Computed values

Formula	Space group	Functional	Remark	ρλ along the a axis at constant λ [×10⁻¹⁶ Ω m²]	c-axis ρ₀λ figure of merit in the constant-mean-free-path approximation [×10⁻¹⁶ Ω m²]	Orientation-averaged ρ₀λ figure of merit in the constant-mean-free-path approximation [×10⁻¹⁶ Ω m²]
C14 YOs2	P6_3/mmc	LAK	not checked against measurements; the lattice has imaginary phonons at 295 K in one or more functionals	12.7	8.03	10.6